Within DD-r2SCAN, an Ir_{i} center in low quartz (silica) (lowest-energy structure taken separately for each charge) (remark: the supercell may bias an open shell's anisotropy; not checked against measurements) is found to have a rate of change of the formation energy with equibiaxial tensile strain in (001), charge +1, Fermi level at the top of the valence band of -101 meV/%, a lowest slope of formation energy vs. tensile strain among defect orientations, uniaxial stress along [100], charge +1, Fermi level at the valence band maximum of -54 meV/% and a strain coefficient of the formation energy (tension positive) for uniaxial loading along [100] with free lateral relaxation, most positive over orientations, charge +1, Fermi level at EV of -21 meV/%. Within r2SCAN+rVV10, the reaction Hf(NMe2)4 → Hf(NMe2)3* + NMe2* (Hf(NMe2)4 = tetrakis(dimethylamido)hafnium) at a full inhibitor layer of aniline (bound by aniline → aniline*; 1.8 per nm²) on clean Pt(111) surface (1.67 nm² of surface per supercell) (remark: an unconfirmed saddle; the inhibitors move aside, over an unknown barrier) is found to have a r‡(Hf–N) for the reacting atoms of 3.15 Å and a r‡(N–Pt) for the reacting atoms of 2.16 Å. the gas-phase dissociation RuMeF2⁻ → RuF2⁻ + CH3 was studied in ωB97M-V//ωB97X-D3(BJ) (remark: not checked against measurements), where its D(0 K) equals 1.90 eV. Within HSE06 on r2SCAN+rVV10 geometries, yttrium- and chlorine-doped TiO2 of the α-PbO2 type (2 Y in place of titanium and 2 Cl in place of oxygen in 8 formula units) (energetically most favorable arrangement found, stress-free cell (P-1)) (remark: not checked against measurements; the α-PbO2-type cell is probably only metastable; the α-PbO2-type cell is partly reconstructed; the α-PbO2-type cell's phonons weren't tested) is found to have a calculated bandgap energy of 4.4 eV. The ligand transfer F* + HCl → Cl* + HF, which hands Cl to a top Zn atom (originally bonded to 4 F and 1 O) on fluorinated wurtzite ZnO(10-10) with 11.9 F/nm² (periodic surface cell, 1.34 nm² in area) was studied in r2SCAN+rVV10 (remark: this method missed its lab check on barriers; includes a rearrangement after desorption; the surface is metastable, as it has a lower form), where its overall activation energy with desorption included, taken as the largest climb from any state to a later one equals 0.08 eV. Within RPBE on r2SCAN+rVV10 geometries, one Re atom on free-standing monolayer h-BN with a six-atom hole (one ring) (remark: the same calculation in r2SCAN+rVV10 missed its lab check; a second code binds it more weakly) is found to have a binding strength at the deepest site, measured from the isolated atom (positive if bound) of 5.83 eV. Within rev-vdW-DF2, RuCl(CO) adsorbed on Al-terminated RuAl(100) precovered with 5.6 C per nm² (1.07 nm² cell) (remark: the surface itself rearranges; the layer rearranges into a higher form than its reference, and a lower one may exist) is found to have a net QTAIM charge on the adsorbate of -2.52 e, a ΔΦ (after minus before adsorption) of 0.51 eV and a maximum harmonic vibrational wavenumber of the adsorbate of 1488 1/cm. Within DFT (r2SCAN), a Zn atom (bonded to 4 O; 3.92 Å from the defect) at an O vacancy holding one H (charge -1; as H on metal; the missing O was bonded to 2 In and 1 Ga; nearest metals Ga at 1.7 Å, In at 1.8 Å, In at 2.2 Å, Ga at 3.3 Å and Zn at 3.5 Å) in InGaZnO4 (amorphous, quench rate = 3 K/ps) (remark: not checked against measurements; a learned potential made the glass; it may ionize in a larger cell; metals trap two of the electrons, and in HSE06 such forms are almost never as stable as charge +1; without the cell's charged background, about 0.2 eV higher per unit of positive charge; with the core hole its sign may differ) is found to have an initial-state Zn 1s binding energy relative to the average for zinc in the defect-free film of 0.13 eV and a defect-induced initial-state shift in the Zn 1s binding energy of the same atom of -0.06 eV.